[HSE06] Sr2Mg2SiGe (Pmma) (remark: doubtful: it includes the strain energy of another functional's geometry): energy relative to the P4mm order = -0.101 meV/atom
[r2SCAN+SOC] ZrV₂WN₂ (I-4m2) (remark: doubtful: it includes the strain energy of another functional's geometry): energy relative to the P4mm order = -90.58 meV/atom